First-principles data

When the Liᵢ defect in ordered Ge₀.₃₁₂₅Si₀.₆₈₇₅ [P1, triclinic] is calculated with r2SCAN, the volume that one added Li atom takes up is 4.2 Å³ and the change of the cell's net moment with one Li atom added is 0.00 μB.